DFT results

| formula | space group | case | functional | remark | result |
|---|---|---|---|---|---|
| CsKSiF2Br2Cl2 | F222 | - | DFT-PBEsol | - | mean atomic volume 27.2 Å³/atom |
| monoclinic ZnInF5 | C2/c | In_Zn^0 center, 28-atom cell | r2SCAN+D3(BJ)-ATM | - | theoretical largest gap near EF 3.477 eV; theoretical highest occupied to lowest unoccupied eigenvalue gap 0.000 eV |
| monoclinic ZrGeO4 | C2/c | - | WC | - | theoretical largest gap near EF 3.805 eV; theoretical highest occupied to lowest unoccupied eigenvalue gap 3.805 eV |
| rhombohedral CsCrTe2 | R-3m | V_Te^0 center, 28-atom cell, from the pure elements | r2SCAN+rVV10 | doubtful: it includes the strain energy of another functional's geometry | energy of formation 2.40 eV |
| cubic LaYInGa | F-43m | (110) surface plane, 10.5 Å film | DFT (r2SCAN) | - | density of states N(E) averaged over approximately EF ± 0.2 eV 0.691 states/eV per atom |
| orthorhombic MgCdSTe | I212121 | V_S^0 center, 32-atom cell | PBEsol+D3 | - | theoretical largest gap near EF 1.311 eV; theoretical highest occupied to lowest unoccupied eigenvalue gap 1.311 eV |
| Zr3Fe2Rh | P4/mmm | - | DFT-PBEsol | - | net magnetization 0.15 μB per atom |
| rhombohedral Sc5In3N8 | R3m | - | r2SCAN+rVV10 | - | theoretical largest gap near EF 1.124 eV; theoretical highest occupied to lowest unoccupied eigenvalue gap 1.124 eV |
| hexagonal V4N2PAs | P-6m2 | (11-20) surface plane, 7.5 Å film | HSEsol | doubtful: it includes the strain energy of another functional's geometry | surface energy σ 1.81 J/m2 |
| monoclinic Ge2SnClF7 | Cm | - | r2SCAN+rVV10 | - | mean atomic volume 16.9 Å³/atom |
| tetragonal TaCo4Al3 | I4/mmm | Zn_Al center (site 2 of 2), 1 in 12 | DFT (LDA) | - | density of states N(E) averaged over approximately EF ± 0.4 eV 0.657 states/eV per atom; maximum local spin moment 0.442 μ_B |
| cubic LiNbFeSn | F-43m | - | DFT-PBEsol | - | hole effective mass mh* harmonically averaged over directions 0.891 m_0; arithmetic mean of the Voigt and Reuss shear moduli 80.89 GPa; aggregate Young's modulus Y (VRH) 207.1 GPa; C11 259.7 GPa; C12 105.8 GPa |
| cubic SrMg4La | F-43m | Zn_Mg center, 1 in 16 | HSEsol | - | density of states N(E) averaged over approximately EF ± 0.4 eV 0.637 states/eV per atom |
| cubic Ti6Ga2C | Fm-3m | Zn_Ga center, 1 in 8 | optPBE-vdW | doubtful: the average over energy may be far from the value at the Fermi level itself, and can even change the other way | spin polarisation near the Fermi level -0.92 % |
| tetragonal Sn3GeSi2 | I-4m2 | V_Sn^0 center (next to 4 Si), 30-atom cell, from the pure elements | SevenNet-l3i5 (machine-learned potential) | - | energy of formation 1.64 eV |
| trigonal RhCoNiAl3 | P3m1 | In_Al center (next to 6 Al, 3 Co, 2 Ni and 3 Rh), 16.7% In | hybrid DFT (HSE06) | doubtful | net μ_spin per cell 3.717 μ_B |
| tetragonal Mg4YPt2 | P42/mnm | (001) surface plane, 11.1 Å film | vdW-DF | - | workfunction 3.31 eV |
| rhombohedral WSi4C5 | R3m | - | GFN1-xTB (tight binding) | - | density of states N(E) averaged over approximately EF ± 0.4 eV 0.156 states/eV per atom |
| MnIr2Al4 | R-3m | (0001) surface, 20.1 Å film | rev-vdW-DF2 | - | net magnetization 0.44 μB per atom |
| tetragonal Sc5MnCu4 | P4/mmm | (110) surface plane, 4.5 Å film | DFT-PBEsol | - | density of states N(E) averaged over approximately EF ± 0.2 eV 1.026 states/eV per atom; spin polarisation near the Fermi level -4.78 %; maximum local spin moment 2.416 μ_B |
| SrCdH4F8 | F222 | - | DFT-PBEsol | - | optical transition energy (median) 14.52 eV; energy of mixing ΔE_mix (reference states: SrH2F4 and CdH2F4, both in space group Fddd) 2.193 meV per atom; arithmetic mean of the Voigt and Reuss shear moduli 17.75 GPa; aggregate Young's modulus Y (VRH) 48.33 GPa; max. Γ phonon freq. (computed cell) 1692 cm-1; Poisson's ratio νH in the Hill approximation 0.362 |
| SrGe2O5 | P-1 | Si substituting for Ge (site 1 of 3), 1 in 8 | DFT (r2SCAN) | - | lattice parameter a 5.530 angstrom; b 5.616 angstrom; unit-cell edge length c 6.879 angstrom; average of the 6 shortest interatomic distances from the doping site 1.830 angstrom; ΔV/V (per-atom volumes) -1.461 % |
| L12 PtCu3 | - | Lu_Pt center, 1 in 8 | r2SCAN+SOC | - | energy of substitution 0.39 eV |
| orthorhombic MgSn2O3 | Pmm2 | freestanding sheet, 1 layer | rVV10 | doubtful | conduction band minimum below the vacuum level 2.05 eV |
| hexagonal LaIr3Pt2 | P6/mmm | V_La^0 center, 36-atom cell, from the pure elements | rev-vdW-DF2 | doubtful: it includes the strain energy of another functional's geometry | energy of formation 6.89 eV |
| hexagonal Ca3SiO5 | P63mc | V_Si^0 center, 36-atom cell | DFT-PBEsol | - | maximum local spin moment 0.673 μ_B |
| trigonal K2NbCl6 | P-3m1 | H_i^0 center, 27-atom cell | MVS | - | density of states N(E) averaged over approximately EF ± 0.4 eV 0.663 states/eV per atom |
| GdBiO3 | Cm | neutral O vacancy (site 2 of 4), 30-atom cell, from the pure elements | hybrid DFT (HSE06) | doubtful: it includes the strain energy of another functional's geometry | energy of formation 4.28 eV |
| Sc2S2Te | Immm | (010) surface, 7.6 Å film | r2SCAN+SOC | doubtful: it includes the strain energy of another functional's geometry | surface energy σ 0.43 J/m2 |
| monoclinic Zr2Ta2WC5 | C2/m | - | DFT (r2SCAN) | - | E_f -0.70 eV atom⁻¹ |
| tetragonal ZrTaIr2 | P4/mmm | - | hybrid DFT (HSE06) | - | theoretical E_gap 0.00 eV |
| monoclinic Os3Pd4 | C2/m | - | DFT-PBEsol | - | density of states N(E) averaged over approximately EF ± 0.4 eV 0.985 states/eV per atom |